## LiEuF3 (R-3c)
DFT-PBEsol results
ΔE(f → empty bands) in the Hubbard-I limit: 3.4 eV

## SbScSm (I4/mmm)
DFT-PBEsol results
ΔE(f → empty bands) in the Hubbard-I limit: 5.6 eV

## TlSmTe2 (R-3m)
DFT-PBEsol results
ΔE(f → empty bands) in the Hubbard-I limit: 6.6 eV

## anti-Th3P4-type Bi₃Sm₄
DFT-PBEsol results
ΔE(f → empty bands) in the Hubbard-I limit: 5.7 eV

## CsEuO₃Zn (Cmcm)
DFT-PBEsol results
ΔE(f → empty bands) in the Hubbard-I limit: 8.0 eV

## Ce₃N₆Ta₂ (I4/mmm)
DFT-PBEsol results
ΔE(f → empty bands) in the Hubbard-I limit: 2.4 eV

## NaEuBO3 (C2/m)
DFT-PBEsol results
ΔE(f → empty bands) in the Hubbard-I limit: 2.6 eV

## BrPuS (Pmmn)
DFT-PBEsol results
ΔE(f → empty bands) in the Hubbard-I limit: 3.2 eV

## UTa4C5 (R-3m)
DFT-PBEsol results
ΔE(f → empty bands) in the Hubbard-I limit: 2.7 eV

## AlCaEuO₄ (I4mm)
DFT-PBEsol results
ΔE(f → empty bands) in the Hubbard-I limit: 8.5 eV

## EuLiOSe (P4/nmm)
DFT-PBEsol results
ΔE(f → empty bands) in the Hubbard-I limit: 8.1 eV

## MoSm₃Te₂Y₃ (P6̄2m)
DFT-PBEsol results
ΔE(f → empty bands) in the Hubbard-I limit: 5.7 eV

## rocksalt europium monotelluride (Fm3̄m)
DFT-PBEsol results
ΔE(f → empty bands) in the Hubbard-I limit: 1.8 eV

## YbBi2O4Cl (P4/mmm)
DFT-PBEsol results
ΔE(f → empty bands) in the Hubbard-I limit: 7.5 eV

## RuSiSm (P4/nmm)
DFT-PBEsol results
ΔE(f → empty bands) in the Hubbard-I limit: 5.1 eV

## Be₂Ir₂U (I4/mmm)
DFT-PBEsol results
ΔE(f → empty bands) in the Hubbard-I limit: 2.7 eV

## LiSmSn₂ (Cmcm)
DFT-PBEsol results
ΔE(f → empty bands) in the Hubbard-I limit: 6.3 eV

## europium oxide chloride (R3̄m)
DFT-PBEsol results
ΔE(f → empty bands) in the Hubbard-I limit: 8.1 eV

## CInSm₃ (Pm3̄m)
DFT-PBEsol results
ΔE(f → empty bands) in the Hubbard-I limit: 5.1 eV

## europium trihydroxide (P2₁/m)
DFT-PBEsol results
ΔE(f → empty bands) in the Hubbard-I limit: 8.0 eV

## EuLaO₂S (P3m1)
DFT-PBEsol results
ΔE(f → empty bands) in the Hubbard-I limit: 8.0 eV

## europium(III) borate (R3̄c)
DFT-PBEsol results
ΔE(f → empty bands) in the Hubbard-I limit: 8.6 eV